DFT results

compound & case & method & remark & initial-state O 1s binding-energy shift (relative to its element's mean in the defect-free film) [eV] & initial-state O 1s binding-energy shift (relative to the same atom without the defect) [eV] \\
\hline
a-InGaZnO4 at a low density of 5.53 g/cm³ & O atom (bonded to 2 In and 1 Ga; 2.85 Å from the defect) at an O vacancy holding one H (charge +1; as H on metal; the missing O was bonded to 2 In and 1 Ga; nearest metals In at 2.0 Å, In at 2.2 Å, Ga at 2.9 Å, Ga at 3.1 Å and Zn at 3.2 Å) & r2SCAN meta-GGA & not checked against measurements; a learned potential made the glass; without the cell's charged background, about 0.2 eV higher per unit of positive charge; with the core hole its sign may differ & -0.32 & 0.13 \\
amorphous ternary oxide containing indium and zinc in a mole ratio of 1 to 3 & O atom (neighbours Zn at 2.00 Å (which has 5 O), In at 2.03 Å (5 O), In at 2.05 Å (4 O); 2.31 Å from the defect) at an O vacancy (charge +2; the missing O was bonded to 2 In and 2 Zn; nearest metals In at 2.1 Å, Zn at 2.6 Å, Zn at 2.6 Å, In at 2.7 Å and Zn at 3.2 Å) & r2SCAN meta-GGA & not checked against measurements; a learned potential made the glass; includes a lasting rearrangement of the glass; without the cell's charged background, about 0.2 eV higher per unit of positive charge; with the core hole its sign may differ & 0.46 & 0.44 \\
amorphous In-Ga-Zn oxide (In:Ga:Zn = 1:3:2) & O atom (bonded to 2 In and 1 Ga; 2.79 Å from the defect) at an O vacancy holding two H (charge +2; as one H on metal and a hydroxyl; the missing O was bonded to 1 In, 1 Ga and 2 Zn; nearest metals Ga at 1.7 Å, Zn at 2.1 Å, Zn at 2.3 Å, In at 2.8 Å and Ga at 3.5 Å) & r2SCAN meta-GGA & not checked against measurements; a learned potential made the glass; without the cell's charged background, about 0.2 eV higher per unit of positive charge; with the core hole its sign may differ & 0.21 & 0.15 \\
amorphous In-Ga-Zn-O (In:Ga:Zn = 2:1:1) & O atom (bonded to 1 In, 2 Ga and 1 Zn; 3.93 Å from the defect) at interstitial H (charge -1; as a hydroxyl; nearest metals Ga at 2.4 Å, In at 2.7 Å, In at 2.9 Å, Zn at 2.9 Å and In at 3.1 Å) & r2SCAN meta-GGA & not checked against measurements; a learned potential made the glass; the structure isn't a minimum in HSE06; it may ionize in a larger cell; metals trap two of the electrons, and in HSE06 such forms are almost never as stable as charge +1; includes a lasting rearrangement of the glass; without the cell's charged background, about 0.2 eV higher per unit of positive charge; with the core hole its sign may differ & 0.03 & -0.15 \\
amorphous In-Ga-Zn-O (In:Ga:Zn = 4:2:3) & O atom (bonded to 1 In and 3 Zn; 3.02 Å from the defect) at an O vacancy (charge +2; the missing O was bonded to 1 In, 1 Ga and 2 Zn; nearest metals Zn at 2.1 Å, In at 2.5 Å, Ga at 2.6 Å, Zn at 2.7 Å and Zn at 3.5 Å) & r2SCAN meta-GGA & not checked against measurements; a learned potential made the glass; includes a lasting rearrangement of the glass; without the cell's charged background, about 0.2 eV higher per unit of positive charge; with the core hole its sign may differ & -0.16 & 0.24 \\
amorphous In2O3 & O atom (bonded to 4 In; 3.05 Å from the defect) at interstitial H (charge -1; as H on metal; nearest metals In at 1.9 Å, In at 2.0 Å, In at 2.9 Å, In at 3.1 Å and In at 3.1 Å) & r2SCAN meta-GGA & not checked against measurements; a learned potential made the glass; usually not the lowest form at this charge; without the cell's charged background, about 0.2 eV higher per unit of positive charge; with the core hole its sign may differ & 0.05 & -0.09 \\